First-principles data

According to DFT-r2SCAN, tetragonal RbCuMgSe2 [I-4m2, no. 119] (temperature: 300, carriers: holes, doping: 19) has a second-best-axis μp at 300 K computed with AMSET of 4 cm² V⁻¹ s⁻¹, a relative contribution of polar optical phonons to hole scattering in the pure crystal at 300 K of 97 %, a hole mobility at p = 10¹⁹ cm⁻³ and 300 K (AMSET) of 4 cm² V⁻¹ s⁻¹, a p-type conductivity at p = 10¹⁹ cm⁻³ and 300 K (AMSET) of 7 S/cm, a maximum p-type thermoelectric figure of merit at 300 K (assumed κL) of 0.64 and a deformation potential constant for holes of 1.8 eV. At the DFT-r2SCAN level, triclinic Hg3TiMoO2F8 [P1, no. 1] shows a theoretical Kane energy parameter of the lowest vertical band-to-band transition of 1.44 eV. According to DFT-r2SCAN, LiIr2Ge [Fm-3m] has an E_compound − E_competing phases of -47 meV per atom and a DOS(EF) of 0.21 per eV per atom. According to DFT-r2SCAN, trigonal Li3Cu2P2 [P3m1, no. 156] has a formation energy from the elements of -0.54 eV/atom. According to DFT-PBE, cubic Zr3SnH [Pm-3m, no. 221] has a total magnetic moment per atom of 0.00 μB per atom. According to DFT-HSE06, monoclinic BaGeP2Se6 [P21, no. 4] has a theoretical direct band gap of 2.92 eV. According to DFT-HSE06, NaHf2N3 [I4/mmm] has an atomic volume of 14.9 Å^3/atom. At the DFT-PBE level, LiGa2SbO6 [R3] shows a crystal density of 5.75 g/cm^3, an E_compound − E_competing phases of 41 meV per atom and an atomization energy per atom of 4.53 eV/atom. According to DFT-r2SCAN, cubic Y3AlBr3 [Pm-3m, no. 221] has a bulk resistivity at room temperature of 29.4 μΩ cm. At the r²SCAN+rVV10 level, cubic CsNbI6 [F-43m, no. 216] shows a crystal density of 4.46 g/cm^3, an E_compound − E_competing phases of 48 meV per atom and an atomization energy per atom of 2.85 eV/atom. According to DFT-r2SCAN, antifluorite Be2C has a formation energy from the elements of -0.27 eV/atom. Experiment gives Be2C (Fm-3m) a formation enthalpy of -27.06 kcal/mol (298 K). At the phonons alone in r²SCAN, at 300 K level, tetragonal MgRuAs [P4/nmm, no. 129] shows a mean free path of conduction electrons at 300 K with the r2SCAN meta-GGA of 2.3 nm. At the r²SCAN+U, averaged at 300 K level, rhombohedral FeRhO3 [R-3, no. 148] shows a ⟨mh*⟩ of 5.50 m₀. At the PBEsol, from the optical spectrum level, hexagonal YAl2 [P63/mmc, no. 194] (wavelength: 633, thickness: 10) shows a ħω_p (Drude) of 3.75 eV. At the DFT-PBEsol level, Li2AgCl3 [P-3m1] shows a magnitude ratio of negative to positive mode contributions to the CTE at 300 K (PBEsol) of 5 % and a PBEsol adiabatic pressure derivative of temperature (∂T/∂p)_S at 300 K of 16.4 K/GPa. According to r²SCAN+rVV10, K2LiCoF6 [Fm-3m] has a total magnetic moment per atom of 0.00 μB per atom. According to DFT-HSE06, SbPO4 [P21/m] has a formation energy from the elements of -1.94 eV/atom. According to DFT-HSE06, monoclinic SnP [P2/m, no. 10] has a theoretical energy gap of 0.00 eV. According to DFT-r2SCAN, CuPaCl6 [R3] (remark: without LO-TO splitting) has a highest Γ-point phonon frequency of 324 cm^-1. According to r²SCAN+rVV10, hexagonal NaSnSb [P63mc, no. 186] has an atomic volume of 32.4 Å^3/atom. According to r²SCAN+rVV10, CNI [R3m] has an atomic volume of 24.9 Å^3/atom. According to DFT-r2SCAN, cubic ScNi4In [F-43m, no. 216] has an atomic volume of 13.3 Å^3/atom. According to DFT-r2SCAN, trigonal SnSbTe [P-3m1, no. 164] has an E_compound − E_competing phases of 20 meV per atom and a DOS(EF) of 0.11 per eV per atom. At the DFT-HSE06 level, rhombohedral Mg5SiSb2 [R-3m, no. 166] shows a theoretical energy gap of 0.71 eV. At the DFT-HSE06 level, tetragonal NaAlSe2 [I4/mcm, no. 140] shows a theoretical energy gap of 3.21 eV. According to DFT-r2SCAN, cubic ZrB6 [Pm-3m, no. 221] has a maximum on-site magnetic moment of 0.89 μ_B, a Js of 0.00 T and a magnetic energy difference ΔE = E_other − EFM (lowest-energy other order) of -104 meV per magnetic atom. At the DFT-PBEsol level, cubic KBaAu2 [Fm-3m, no. 225] (wavelength: 633, thickness: 10) shows a minimum plasma energy over polarizations of 3.98 eV, a plasma frequency anisotropy ωp,mid/ωp,max along the principal axes of 1, an energy width ΔE of the transparent range above the lowest plasmon resonance of 0.00 eV, an optical reflectivity at a wavelength of 633 nm of 11 %, a localised surface plasmon Q factor (−ε1/ε2) for 633 nm light of 0.00 and a L* colour parameter of 53. According to DFT-HSE06, orthorhombic Al2CO [Pmc21, no. 26] has a theoretical direct band gap of 3.59 eV. At the DFT-r2SCAN level, tetragonal Li2TlDyO4 [I-4m2, no. 119] shows a formation energy from the elements of -2.19 eV/atom. At the DFT-r2SCAN level, LaRu2In2B [P4/mmm] shows a crystal density of 8.59 g/cm^3, an E_compound − E_competing phases of 37 meV per atom, an atomization energy per atom of 5.04 eV/atom and a DOS(EF) of 0.31 per eV per atom. At the DFT-r2SCAN level, rhombohedral MgIr6 [R-3, no. 148] shows an imaginary part of the interband dielectric function averaged over 800–2500 nm of 90.0, a spectrally averaged (700–1350 nm) volume-normalised absorption of a small nanosphere in water of 2.1 μm² per μm³ and a spectrally averaged (400–700 nm) volume-normalised absorption of a small nanosphere in water of 7.6 μm² per μm³. At the DFT-PBE level, cubic LuTcMnAl [F-43m, no. 216] shows a formation energy from the elements of -0.04 eV/atom.